WSSe, neutral V_S in a sheet, 36 atoms per supercell / HSE06@PBE (remark: doubtful) / electron affinity χ 4.1 eV
MgV₂O₆ (010) surface [C2/m], slab thickness = 5.2 Å / DFT-PBEsol / electron affinity χ 5.1 eV
SnSe₂, two-dimensional (2D) nanosheet / DFT-PBEsol / electron affinity χ 5.4 eV
Pb₂MgSeTe₂ (110) surface [I4mm], slab thickness = 6.3 Å / HSE06@PBE / electron affinity χ 3.7 eV
GaTe [R3m], sheet, 3 layers / PBE+D3(BJ) (remark: doubtful) / electron affinity χ 4.1 eV
ordered Mg₀.₅Zn₀.₅O (001) surface [I4₁/amd], slab thickness = 8.6 Å / DFT (LDA) / electron affinity χ 3.8 eV
alpha-quartz SiO₂ (0001) surface, slab thickness = 10.9 Å / DFT-PBEsol / electron affinity χ 4.6 eV; vs expt.: SiO2 (phase not stated): electron affinity 0.9 eV
SnO₂, (001) slab, ≈8 Å thick, O → S substitution at the outermost O sites / HSE06+D3(BJ) / electron affinity χ 5.5 eV
In2PSb [R3m], (11-20) surface, 6.6 Å film / DFT-PBE / electron affinity χ 4.4 eV
wurtzite Si₀.₅Ge₀.₅ (101̄0) surface, slab thickness 10.3 Å, H-passivated / DFT-PBEsol / electron affinity χ 3.6 eV
Bi₅SbTe₉ [Cm], two-dimensional (2D) nanosheet, 1-layer-thick film / DFT (LDA) / electron affinity χ 4.6 eV
Bi3SbSe2Te4, neutral Te vacancy (next to 1 Bi and 2 Sb) in a sheet, 20-atom cell / DFT-PBE (remark: doubtful) / electron affinity χ 4.8 eV
chalcopyrite MgGeP₂ (110) surface, slab thickness = 4.1 Å / SCAN / electron affinity χ 4.3 eV
ordered Sn₀.₅Ge₀.₅S₂ [P2/m], two-dimensional (2D) nanosheet, 1-layer-thick film / PBE+D3(BJ) / electron affinity χ 5.5 eV
ZrAsBr [P3m1], two-dimensional (2D) nanosheet, 1-layer-thick film / DFT-r2SCAN (remark: doubtful) / electron affinity χ 3.5 eV
ScBiSb₂Se₃Te₃ [Pm], two-dimensional (2D) nanosheet, number of layers: 2 / r2SCAN+rVV10 (remark: doubtful) / electron affinity χ 5.4 eV
Sn4SeS7, sheet / DFT-HSE06 (remark: doubtful) / electron affinity χ 4.8 eV
ordered AlAs₀.₅P₀.₅ (112̄0) surface [P3m1], slab thickness = 5.9 Å / rSCAN / electron affinity χ 4.5 eV
rhombohedral Sb₂Se₃ [R3̄m], two-dimensional (2D) nanosheet, number of layers: 3 / rev-vdW-DF2 / electron affinity χ 5.2 eV; vs expt.: Sb2Se3 (Pnma): electron affinity 4.15 eV
LiAlH₄ (110) surface [P4̄3m], slab thickness = 14.2 Å / DFT-PBEsol / electron affinity χ 3.5 eV
In₄TeSeS₂ [Pm], two-dimensional (2D) nanosheet, 1-layer-thick film / r2SCAN+D3(BJ) (remark: doubtful) / electron affinity χ 4.1 eV
ordered KCl₀.₅Br₀.₅ (112̄0) surface [R3̄m], slab thickness = 6.8 Å / HSE06@PBE / electron affinity χ 1.4 eV
lonsdaleite (C), (0001) face, slab thickness 12.5 Å, H-passivated / DFT-PBEsol / electron affinity χ 0.7 eV
Na2Se, (110) film, about 10 Å thick / DFT-PBE / electron affinity χ 2.6 eV
B1 KF (110) surface, slab thickness = 9.4 Å / r2SCAN+D3(BJ)-ATM / electron affinity χ 0.5 eV
B1 LiCl (110) surface, slab thickness = 9.0 Å / PBE+D3(BJ) / electron affinity χ 1.6 eV
3R-MoS₂, two-dimensional (2D) nanosheet, number of layers: 3 / DFT-PBEsol (remark: doubtful) / electron affinity χ 4.4 eV; vs expt.: MoS2 (P63/mmc): electron affinity 4 eV
B1 MgTe (001) surface, slab thickness = 14.9 Å / HSEsol / electron affinity χ 4.4 eV
InGaSTe (100) surface [Pmn2₁], slab thickness = 4.1 Å / DFT (LDA) / electron affinity χ 4.7 eV
KTiSe₂ (112̄0) surface [R3m], slab thickness = 3.7 Å / DFT (LDA) / electron affinity χ 3.4 eV
ordered Sn₀.₅Ge₀.₅ (110) surface [F4̄3m], slab thickness 6.6 Å, H-passivated / DFT-PBE / electron affinity χ 3.8 eV
Y₂ScAlO₆ (112̄0) surface [P6̄m2], slab thickness = 7.0 Å / HSE03 / electron affinity χ 1.6 eV